DFT results

When Cu at the Σ = 9 (221)[1-10] symmetric tilt grain boundary in fcc Ir (1.13 solute atoms/nm²) is calculated with GGA-PBEsol (remark: the same calculation in r2SCAN missed its lab check), the segregation energy from its most stable site in bulk Ir (negative if bound) (most stable site) is -0.22 eV.